Within DFT (LDA), Si substituting for P in B4PAs2Sb [Pmm2] (1 in 8) (remark: doubtful: it includes the strain energy of another functional's geometry) is found to have a ΔE_sub of 1.06 eV.

GdHg [Pm3̄m] was studied in hybrid DFT (HSE06), where its magnetic moment equals 3.90 μ_B/atom.

Sr₂In₃Bi₂ [C2/m] was studied in hybrid DFT (HSE06) (remark: doubtful: it includes the strain energy of another functional's geometry), where its E_f equals -0.46 eV per atom.

A neutral Au vacancy (site 3 of 7) in Au12In3Bi [Amm2] (32-atom cell) was studied in r2SCAN+SOC, where its DOS near E_F (about ±0.4 eV) equals 0.287 states/eV per atom.